Calculated properties

| crystal | space group | system | theory | remark | surface energy γ [J/m2] |
|---|---|---|---|---|---|
| HfGa2(100) surface | Cmmm, No. 65 | 7.9 Å slab | MACE-MPA-0 (machine-learned potential) | - | 1.5 |
| Tl4SSe | C2/m | (010) surface, 8.7 Å film | vdW-DF2 | doubtful: it includes the strain energy of another functional's geometry | 0.3 |
| ε-Ti2N | P42/mnm | (001) surface, 4.5 Å film | r2SCAN | - | 2.8 |
| TiMo | Pmmn | (010) surface, 11.0 Å film | PET-OMAD-S (machine-learned potential) | - | 2.7 |
| Sc4RhPd3 | P4/mmm | (110) surface, 6.8 Å film | r2SCAN+SOC | doubtful: it includes the strain energy of another functional's geometry | 1.4 |
| AlB2N2P(100) surface | I-4m2, No. 119 | 8.9 Å slab | HISS | doubtful: it includes the strain energy of another functional's geometry | 1.5 |
| MgSc2N | P63/mmc | (10-10) surface, 5.5 Å film | r2SCAN+rVV10 | - | 1.5 |
| Ni3Cu(100) surface | Imm2, No. 44 | 6.1 Å slab | EAM (force field) | - | 3.1 |
| SrCu2As2(100) surface | P4/nmm, No. 129 | 4.2 Å slab | SevenNet-l3i5 (machine-learned potential) | - | 0.5 |
| CoRhAs2(010) surface | P21/m, No. 11 | 7.0 Å slab | r2SCAN+rVV10 | doubtful: it includes the strain energy of another functional's geometry | 1.5 |
| La3Zn2Ga(100) surface | Cmmm, No. 65 | 10.5 Å slab | PET-OMAD-S (machine-learned potential) | - | 0.7 |
| Cd3ZnS3Te(11-20) surface | P3m1, No. 156 | 6.2 Å slab | r2SCAN | - | 0.3 |
| Ti3Sn | I4/mmm | (100) surface, 6.0 Å film | r2SCAN | - | 1.8 |
| Zr2InAl(110) surface | Pmmm, No. 47 | 10.0 Å slab | r2SCAN | - | 1.5 |
| ZrNbAlC(10-10) surface | P-3m1, No. 164 | 8.3 Å slab | HSE06 | doubtful: it includes the strain energy of another functional's geometry | 2.6 |
| IrAsTe(100) surface | Pmn21, No. 31 | 13.8 Å slab | HSE06 | doubtful: it includes the strain energy of another functional's geometry | 1.5 |